DFT results

HSE06-D3(BJ) on r2SCAN+rVV10 geometries run on bilayer of BiTeCl (Te-Bi-Cl from the bottom) on BiTeCl (Cl-Bi-Te from the bottom) midway between AcB CbA and AcB AcB stacking, registry given bottom first, anions in caps (remark: not checked against measurements; sensitive to the layer spacing, which this method didn't relax) finished: energy relative to AcB CbA stacking = 22.47 meV per unit cell